homogeneous gas-phase abstraction Al(CH3CH(CH3)O)(CH3)2 + Br ⟶ Al(CH3CH(CH2)O)(CH3)2 + HBr
functional: ωB97X-D3(BJ)
Hirshfeld charge of Al in the first product: 0.60 e
new Br–H bond length in the second product: 1.42 Å
Mayer's bond order for the new bromine-hydrogen bond in the second-listed product: 0.99
Hirshfeld charge at the Br center of the second product: -0.10 e